We ran r2SCAN+rVV10//rev-vdW-DF2 on H$_{2}$ adsorbed on the (111) surface of rhodium precovered with 1.9 hfac per nm² (1.57 nm² cell, hfac: hexafluoroacetylacetonate) (remark: the same calculation in rev-vdW-DF2 missed its lab check on clean surfaces; it may split as it lands; the slab's lower magnetic state isn't used; the clean surface's cell may differ in width) and found that its change in adsorption energy relative to the clean surface (positive = weaker binding) is 0.01 eV.

When the complex formed by oxygen-site sulfur and silicon-site boron in low quartz (SiO$_{2}$) (charge 0, spin 1/2, about C1 symmetry, nucleus: S with 1 Si at 2.09 Å, part of the defect and with the most spin) is calculated with DD-PBE0 on HSE06 geometries, the e²Qq/h of ³³S is -43.2 MHz and the net spin within the atom's Voronoi cell is 0.887 electrons.

When cubic SrTiO3 (Pm-3m) with Nb on 12.5% of the Ti sites (2.1×10²¹ cm⁻³) (periodic array of neutral dopants, at the undoped r2SCAN lattice, no spin-orbit coupling) is calculated with LAK on r2SCAN geometries (remark: not checked against measurements; forms that distort the whole host were lower), the doping-induced shift of the lowest sublevel of the split valence band edge is -0.306 eV, the spectral weight in the lowest-energy level arising from valence band edge splitting is 26 %, the doping shift ΔE$_{v}$ of the second-lowest-energy component of the split VB edge is -0.116 eV and the SW of the 2nd-lowest VBM sublevel is 73 %.

We ran HSE06 on r2SCAN geometries on an H on metal at interstitial H (charge -1) in a-Ga-Zn-O (cation ratio Ga:Zn = 1:5) (remark: such values missed their lab check, which had only other elements; a learned potential made the glass; some sites include a lasting rearrangement of the glass; most sites probably have a lower form) and found that its unsigned quadrupolar coupling C_Q of the ²H nucleus, average of 27 sites is 0.065 MHz, its min. absolute ²H QCC (C_Q, 27 sites) is 0.038 MHz, its highest absolute value of C_Q(²H) across 27 sites is 0.097 MHz, its 1σ scatter of absolute ²H C_Q values over 27 sites is 0.017 MHz, its ²H NQCC magnitude abs(C_Q), averaged over the 18 sites where it is bonded to 2 Zn is 0.065 MHz and its ²H NQCC magnitude abs(C_Q), averaged over the 4 sites where it is bonded to 3 Zn is 0.057 MHz.

When F on O's site next to N on O's site in HfO2 in Pca21 (charge -1, spin 1/2, on the O site with 3 Hf at a mean 2.10 Å and the O site with 4 Hf at a mean 2.18 Å, about C1 symmetry, nucleus: Hf with 6 O at 2.07 to 2.42 Å and 1 F at 2.15 Å, with the most spin) is calculated with DFT-HSE06 (remark: this charge is never the stable one; the electron may be partly the host's own), the net spin within the atom's Voronoi cell is 0.268 electrons, the integrated s spin density inside the atomic PAW sphere is 0.002 electrons, the PAW-sphere p spin population of the atom is 0.003 electrons and the d-projected spin magnetization within the atom's PAW sphere is 0.236 electrons.

When gallium-site sodium in GaN (charge -1, Cs but nearly C3v symmetry, local vibrational mode: the highest of 8, mostly of atoms other than the defect's Na) is calculated with DFT-r2SCAN (remark: a nearby empty level may soften the modes too much; may lie within the host's longitudinal optical band), the ν$_{harm}$ is 765 cm-1.

When N substituting for O, with H added, near the a-Al$_{2}$O$_{3}$/a-In$_{3}$GaZn$_{2}$O$_{8}$ interface (within non-crystalline In$_{3}$GaZn$_{2}$O$_{8}$, 2.4 Å from interface no. 1) is calculated with DFT-HSE06 (remark: one site in one model; not checked against measurements), the binding energy (positive if bound) relative to interstitial H 5.3 Å into the amorphous In$_{3}$GaZn$_{2}$O$_{8}$, Fermi level at the CBM of amorphous In$_{3}$GaZn$_{2}$O$_{8}$ is 1.09 eV.

We ran RPBE//rev-vdW-DF2 on Co(CO)$_{4}$ adsorbed on the N(CH$_{3}$)$_{2}$-precovered (2.6 nm⁻²), Co/Si-terminated CoSi(100) surface (supercell area of 1.17 nm²) (remark: the same calculation in rev-vdW-DF2 missed its lab check on clean surfaces; an adsorbed state may be short-lived; it may split as it lands) and found that its binding energy to the surface (negative if bound) is -1.03 eV.

When a Zn atom (bonded to 3 O and 1 H; to 4 O without the defect; 1.68 Å from the defect) at an O vacancy holding two H (charge 0; as two H on metals; the missing O was bonded to 1 Ga and 3 Zn; nearest metals Zn at 1.9 Å, Zn at 2.0 Å, Zn at 2.5 Å, Ga at 3.2 Å and Zn at 3.3 Å) in In-Ga-Zn oxide (amorphous, 2:1:3 metal atomic ratio) is calculated with DFT-r2SCAN (remark: not checked against measurements; a learned potential made the glass; with the core hole its sign may differ), the Zn 1s binding energy shift without final-state effects, relative to the Zn average in the defect-free film is 0.42 eV and the defect-induced initial-state shift in the Zn 1s binding energy of the same atom is 0.49 eV.

We ran r2SCAN+rVV10 on the band of the antisymmetric Ta-N stretch of NH bonded to three Ta (the lower in wavenumber of 2 such; 17 modes per cell) on θ-TaN(0001), with a full layer of NH in the places of the next N (0.9 nm² surface cell) (remark: such values missed their lab check in r2SCAN+rVV10; an idealized termination; less sure, as it couples to atoms that were held) and found that its intensity-weighted harmonic frequency ΣI_iω_i/ΣI_i is 448 cm-1 and its harmonic frequency ω of the deuterated analog (D for H) is 395 cm-1.

When a Si vacancy (charge -1; spin moment 1 μB; 2.9 Å into the Si from the interface; nearest its centre are Si at 1.8 Å, Si at 2.1 Å and Si at 2.2 Å) in a stack of SiO$_{2}$-covered Si(110) is calculated with PBEsol on HSE06 geometries (remark: atoms' shifts narrowly missed their lab check; one small model of the interface), the defect-induced initial-state Si 2p CLS of a single atom at 1.8 Å from the centre of the defect is 0.37 eV, the defect-induced initial-state Si 2p CLS of a single atom at 2.1 Å from the centre of the defect is 0.03 eV, the initial-state Si 2p core-electron binding energy shift (ΔCEBE) induced by the defect on one atom lying 2.2 Å from its centre, the lower in value of 2 classes at that radius is -0.48 eV, the change in Si 2p binding energy on introducing the defect (initial-state model, single atom, higher in value of 2 kinds of site 2.2 Å from the defect centre) is -0.39 eV, the defect-induced initial-state O 1s CLS of a single atom at 2.6 Å from the centre of the defect is 0.02 eV and the defect-induced initial-state Si 2p CLS of a single atom at 3.4 Å from the centre of the defect is -0.02 eV.

We ran DFT-PBEsol on AlN, layered hexagonal, buckling suppressed by constraint, Zr dopant on 6.25% and compensating V$_{cation}$ on 2.08% of cation sites (epitaxially strained to the (0001) plane of the wurtzite phase at -1% biaxial strain, single Al$_{44}$Zr$_{3}$N$_{48}$ SQS) (remark: not checked against measurements) and found that its energy relative to the wurtzite film is 358.6 meV per formula unit.